First-principles data

Formula  Space group  Theory  Result
Pd6In5Ga  Cmmm  r²SCAN  nearest neighbours (Pd–Ga) 2.64 Å; nearest neighbours (Pd–In) 2.71 Å
MgCu4Sn  F-43m, #216  r²SCAN  mean Bader basin volume (Mg) 5.8 Å³; mean Bader basin volume (Cu) 14.3 Å³; mean Bader basin volume (Sn) 22.5 Å³
Hf2RuRh  Pmma, #51  r²SCAN  energy of formation -0.9 eV per atom
Ba2Pd6BSb  R-3m, #166  r²SCAN  mean Bader charge (Ba) 1.29 e; mean Bader charge (Pd) -0.41 e; mean Bader charge (B) 0.15 e; mean Bader charge (Sb) -0.27 e
Ag2HgSnTe4  I-42m, #121  r²SCAN+rVV10  elastic constant (C11) 53.9 GPa; elastic constant (C12) 39.1 GPa; elastic constant (C13) 39.5 GPa; elastic constant (C33) 54.0 GPa; elastic constant (C44) 18.2 GPa; elastic constant (C66) 18.2 GPa
TaOIBrCl  C2/m, #12  r²SCAN+rVV10  electrons per atom (filled shells, Br 4p) 5.3; band centre from the valence band top (filled shells, Br 4p) -2.52 eV; electrons per atom (filled shells, Cl 3p) 5.3; band centre from the valence band top (filled shells, Cl 3p) -3.17 eV
YNi4Zn8  I4/mmm  r²SCAN  mean Bader basin volume (Y) 14.8 Å³; mean Bader basin volume (Ni) 13.4 Å³; mean Bader basin volume (Zn) 13.8 Å³
FrLaHgTe3  Cmcm  r²SCAN+rVV10  electrons per atom (filled shells, Hg 5d) 9.9; band centre from the valence band top (filled shells, Hg 5d) -6.75 eV; electrons per atom (filled shells, La 5d) 1.9; electrons per atom (filled shells, La 4f) 0.2; band centre from the valence band top (filled shells, La 4f) -0.83 eV; electrons per atom (filled shells, Te 5s) 1.8